Simulation summary

With r2SCAN + SOC, we obtain for C₇H₇BF₃KO (No. 29) a spin-splitting energy ΔE (VB) of 0.00 meV and an energy separation of the spin-split conduction bands of 0.00 meV.

With r2SCAN + SOC, we obtain for C₁₄H₄Br₁₀ (No. 2) a spin-splitting energy ΔE (VB) of 0.00 meV, a valence-band linear Rashba/Dresselhaus spin-splitting coefficient of 0.00 eV Å, an energy separation of the spin-split conduction bands of 0.00 meV and a k-linear conduction-band spin-splitting coefficient of 0.00 eV Å.

Calculations on the silver molybdenum oxide Ag₂MoO₄ (No. 8) with r2SCAN + SOC yield a spin-splitting energy ΔE (VB) of 42 meV, an energy separation of the spin-split conduction bands of 0.00 meV and a k-linear conduction-band spin-splitting coefficient of 0.05 eV Å.

Calculations on F₂O₆P₂Ti (No. 147) with r2SCAN + SOC yield a spin-splitting energy ΔE (VB) of 0.00 meV, a valence-band linear Rashba/Dresselhaus spin-splitting coefficient of 0.00 eV Å, an energy separation of the spin-split conduction bands of 0.00 meV and a k-linear conduction-band spin-splitting coefficient of 0.00 eV Å.

With r2SCAN + SOC, we obtain for the cesium rubidium silver bromide CsRbAg₂Br₄ (No. 123) a spin-splitting energy ΔE (VB) of 0.00 meV, a valence-band linear Rashba/Dresselhaus spin-splitting coefficient of 0.00 eV Å, an energy separation of the spin-split conduction bands of 0.00 meV and a k-linear conduction-band spin-splitting coefficient of 0.00 eV Å.

With r2SCAN + SOC, we obtain for the francium tin chloride Fr₂SnCl₆ (No. 225) a spin-splitting energy ΔE (VB) of 0.00 meV, a valence-band linear Rashba/Dresselhaus spin-splitting coefficient of 0.00 eV Å, an energy separation of the spin-split conduction bands of 0.00 meV and a k-linear conduction-band spin-splitting coefficient of 0.00 eV Å.

With r2SCAN + SOC, we obtain for FrTl5Cl6 (C2/m) a spin-splitting energy ΔE (VB) of 0.00 meV, a valence-band linear Rashba/Dresselhaus spin-splitting coefficient of 0.00 eV Å, an energy separation of the spin-split conduction bands of 0.00 meV and a k-linear conduction-band spin-splitting coefficient of 0.00 eV Å.

Calculations on scheelite-type O₄PbW (No. 88) with r2SCAN + SOC yield a spin-splitting energy ΔE (VB) of 0.00 meV, a valence-band linear Rashba/Dresselhaus spin-splitting coefficient of 0.00 eV Å, an energy separation of the spin-split conduction bands of 0.00 meV and a k-linear conduction-band spin-splitting coefficient of 0.00 eV Å.

With r2SCAN + SOC, we obtain for the silver copper zirconium telluride AgCuZrTe₃ (No. 12) a spin-splitting energy ΔE (VB) of 0.00 meV, a valence-band linear Rashba/Dresselhaus spin-splitting coefficient of 0.00 eV Å, an energy separation of the spin-split conduction bands of 0.00 meV and a k-linear conduction-band spin-splitting coefficient of 0.00 eV Å.

Calculations on the francium silver titanium selenide Fr₂Ag₂TiSe₄ (No. 21) with r2SCAN + SOC yield a spin-splitting energy ΔE (VB) of 17 meV, an energy separation of the spin-split conduction bands of 0.00 meV and a k-linear conduction-band spin-splitting coefficient of 0.06 eV Å.

With r2SCAN + SOC, we obtain for IrNaO₈S₂ (No. 12) a spin-splitting energy ΔE (VB) of 0.00 meV, a valence-band linear Rashba/Dresselhaus spin-splitting coefficient of 0.00 eV Å, an energy separation of the spin-split conduction bands of 0.00 meV and a k-linear conduction-band spin-splitting coefficient of 0.00 eV Å.

With r2SCAN + SOC, we obtain for the potassium silver oxide KAgO (No. 139) a spin-splitting energy ΔE (VB) of 0.00 meV, a valence-band linear Rashba/Dresselhaus spin-splitting coefficient of 0.00 eV Å, an energy separation of the spin-split conduction bands of 0.00 meV and a k-linear conduction-band spin-splitting coefficient of 0.00 eV Å.

Calculations on the sodium yttrium rhenium nitride Na₂YReN₄ (No. 24) with r2SCAN + SOC yield a spin-splitting energy ΔE (VB) of 8 meV and an energy separation of the spin-split conduction bands of 0.00 meV.

Calculations on Ba2BiV2O7(PO4) (P21/c) with r2SCAN + SOC yield a spin-splitting energy ΔE (VB) of 0.00 meV, a valence-band linear Rashba/Dresselhaus spin-splitting coefficient of 0.00 eV Å, an energy separation of the spin-split conduction bands of 0.00 meV and a k-linear conduction-band spin-splitting coefficient of 0.00 eV Å.

With r2SCAN + SOC, we obtain for Ba₂SSe (No. 59) a spin-splitting energy ΔE (VB) of 0.00 meV, a valence-band linear Rashba/Dresselhaus spin-splitting coefficient of 0.00 eV Å, an energy separation of the spin-split conduction bands of 0.00 meV and a k-linear conduction-band spin-splitting coefficient of 0.00 eV Å.

With r2SCAN + SOC, we obtain for monoclinic ClKO₃ a spin-splitting energy ΔE (VB) of 0.00 meV, a valence-band linear Rashba/Dresselhaus spin-splitting coefficient of 0.00 eV Å, an energy separation of the spin-split conduction bands of 0.00 meV and a k-linear conduction-band spin-splitting coefficient of 0.00 eV Å.

Calculations on the cesium lithium zinc hydride CsLiZn₂H₆ (No. 15) with r2SCAN + SOC yield a spin-splitting energy ΔE (VB) of 0.00 meV, a valence-band linear Rashba/Dresselhaus spin-splitting coefficient of 0.00 eV Å, an energy separation of the spin-split conduction bands of 0.00 meV and a k-linear conduction-band spin-splitting coefficient of 0.00 eV Å.

Calculations on NaPaGeO5 (C2/c) with r2SCAN + SOC yield a spin-splitting energy ΔE (VB) of 0.00 meV, a valence-band linear Rashba/Dresselhaus spin-splitting coefficient of 0.00 eV Å, an energy separation of the spin-split conduction bands of 0.00 meV and a k-linear conduction-band spin-splitting coefficient of 0.00 eV Å.

Calculations on BaSiF6 (R-3m) with r2SCAN + SOC yield a spin-splitting energy ΔE (VB) of 0.00 meV, a valence-band linear Rashba/Dresselhaus spin-splitting coefficient of 0.00 eV Å, an energy separation of the spin-split conduction bands of 0.00 meV and a k-linear conduction-band spin-splitting coefficient of 0.00 eV Å.

With r2SCAN + SOC, we obtain for C₃H₂F₃N (No. 19) a spin-splitting energy ΔE (VB) of 0.00 meV and an energy separation of the spin-split conduction bands of 0.00 meV.

With r2SCAN + SOC, we obtain for C9H10N2S (P-1) a spin-splitting energy ΔE (VB) of 0.00 meV, a valence-band linear Rashba/Dresselhaus spin-splitting coefficient of 0.00 eV Å, an energy separation of the spin-split conduction bands of 0.00 meV and a k-linear conduction-band spin-splitting coefficient of 0.00 eV Å.

With r2SCAN + SOC, we obtain for cubic ZrO2 (Fm-3m) a spin-splitting energy ΔE (VB) of 0.00 meV, a valence-band linear Rashba/Dresselhaus spin-splitting coefficient of 0.00 eV Å, an energy separation of the spin-split conduction bands of 0.00 meV and a k-linear conduction-band spin-splitting coefficient of 0.00 eV Å.

Calculations on HfO₆Rb₂Sb₂ (No. 12) with r2SCAN + SOC yield a spin-splitting energy ΔE (VB) of 0.00 meV, a valence-band linear Rashba/Dresselhaus spin-splitting coefficient of 0.00 eV Å, an energy separation of the spin-split conduction bands of 0.00 meV and a k-linear conduction-band spin-splitting coefficient of 0.00 eV Å.

With r2SCAN + SOC, we obtain for C₁₄H₁₄O₂Se (No. 2) a spin-splitting energy ΔE (VB) of 0.00 meV, a valence-band linear Rashba/Dresselhaus spin-splitting coefficient of 0.00 eV Å, an energy separation of the spin-split conduction bands of 0.00 meV and a k-linear conduction-band spin-splitting coefficient of 0.00 eV Å.